Rb2YScTe4 in P2/m / r2SCAN+rVV10 / electron density of states mass: 1.4 m_e / effective density of conduction states at 300 K: 4.1e+19 per cm³ / distance to the next conduction band: 0.02 eV / hole mass: 0.49 m_e / hole density of states mass: 1.0 m_e / effective density of valence states at 300 K: 2.5e+19 per cm³
Ca2LaPaSe6 in R3 / r2SCAN+rVV10 / electron density of states mass: 34 m_e / effective density of conduction states at 300 K: 4.9e+21 per cm³ / distance to the next conduction band: 0.16 eV / hole mass: 3.4 m_e / hole density of states mass: 11 m_e / effective density of valence states at 300 K: 8.7e+20 per cm³
Rb2Pr2PaSe6 in C2/m / r2SCAN+rVV10 / electron density of states mass: 1.2 m_e / effective density of conduction states at 300 K: 3.5e+19 per cm³ / distance to the next conduction band of its spin: 0.01 eV / distance to the conduction bottom of the other spin: 0.08 eV / hole density of states mass: 11 m_e / effective density of valence states at 300 K: 9.6e+20 per cm³
Tl4InBr7 in C2/m / r2SCAN+rVV10 / electron density of states mass: 0.93 m_e / effective density of conduction states at 300 K: 2.2e+19 per cm³ / distance to the next conduction band: 1.24 eV / hole mass: 1.4 m_e / hole density of states mass: 2.5 m_e / effective density of valence states at 300 K: 1e+20 per cm³
TlLaTiO4 in P4/nmm / r2SCAN+rVV10 / electron density of states mass: 2.3 m_e / effective density of conduction states at 300 K: 8.8e+19 per cm³ / distance to the next conduction band: 0.00 eV / hole mass: 1.1 m_e / hole density of states mass: 3.3 m_e / effective density of valence states at 300 K: 1.5e+20 per cm³
C4H11NO3S in P21/c / r2SCAN+rVV10 / electron density of states mass: 1.9 m_e / effective density of conduction states at 300 K: 6.6e+19 per cm³ / distance to the next conduction band: 0.00 eV / hole mass: 9.6 m_e / hole density of states mass: 14 m_e / effective density of valence states at 300 K: 1.3e+21 per cm³
AgHgCl in Pmn21 / r2SCAN+rVV10 / electron density of states mass: 0.81 m_e / effective density of conduction states at 300 K: 1.8e+19 per cm³ / distance to the next conduction band: 0.00 eV / hole mass: 0.24 m_e / hole density of states mass: 0.44 m_e / effective density of valence states at 300 K: 7.2e+18 per cm³
Ag2ZnPdF6 in P21/c / DFT (r2SCAN) / electron density of states mass: 13 m_e / effective density of conduction states at 300 K: 1.1e+21 per cm³ / distance to the next conduction band: 0.00 eV / hole mass: 7.4 m_e / hole density of states mass: 12 m_e / effective density of valence states at 300 K: 1.1e+21 per cm³
AgRhF7 in Pnma / DFT (r2SCAN) / electron density of states mass: 20 m_e / effective density of conduction states at 300 K: 2.2e+21 per cm³ / distance to the next conduction band of its spin: 0.00 eV / hole mass: 3.9 m_e / hole density of states mass: 3.3 m_e / effective density of valence states at 300 K: 1.5e+20 per cm³
CaCu2O4 in Pbcm / DFT (r2SCAN) / electron density of states mass: 2.8 m_e / effective density of conduction states at 300 K: 1.2e+20 per cm³ / distance to the next conduction band: 0.19 eV / hole mass: 5.8 m_e / hole density of states mass: 9.5 m_e / effective density of valence states at 300 K: 7.4e+20 per cm³
FePa6Cl15 in I4/mmm / r2SCAN+U+rVV10 / electron density of states mass: 15 m_e / effective density of conduction states at 300 K: 1.4e+21 per cm³ / distance to the next conduction band of its spin: 0.00 eV / hole density of states mass: 14 m_e / effective density of valence states at 300 K: 1.3e+21 per cm³ / distance to the next valence band of its spin: 0.04 eV
C17H14BrFO2S in P-1 / r2SCAN+rVV10 / electron density of states mass: 5.1 m_e / effective density of conduction states at 300 K: 2.9e+20 per cm³ / distance to the next conduction band: 0.01 eV / hole mass: 4.9 m_e / hole density of states mass: 4.5 m_e / effective density of valence states at 300 K: 2.4e+20 per cm³
Zn3Ta2O8 in C2/c / DFT (r2SCAN) / electron density of states mass: 0.88 m_e / effective density of conduction states at 300 K: 2.1e+19 per cm³ / distance to the next conduction band: 0.08 eV / hole mass: 5.1 m_e / hole density of states mass: 11 m_e / effective density of valence states at 300 K: 9.5e+20 per cm³
Ba2Cu3ZnF14 in C2/c / DFT (r2SCAN) / electron density of states mass: 13 m_e / effective density of conduction states at 300 K: 1.2e+21 per cm³ / distance to the next conduction band of its spin: 0.00 eV / hole density of states mass: 19 m_e / effective density of valence states at 300 K: 2e+21 per cm³ / distance to the next valence band of its spin: 0.00 eV
Cs2CoRhS4 in Fddd / r2SCAN+rVV10 / electron density of states mass: 8.6 m_e / effective density of conduction states at 300 K: 6.4e+20 per cm³ / distance to the next conduction band of its spin: 0.00 eV / hole mass: 1.2 m_e / hole density of states mass: 3.5 m_e / effective density of valence states at 300 K: 1.7e+20 per cm³
C8H9F8N4NiP in C2/c / r2SCAN+rVV10 / electron density of states mass: 9.1 m_e / effective density of conduction states at 300 K: 6.8e+20 per cm³ / distance to the next conduction band of its spin: 0.00 eV / hole mass: 26 m_e / hole density of states mass: 13 m_e / effective density of valence states at 300 K: 1.2e+21 per cm³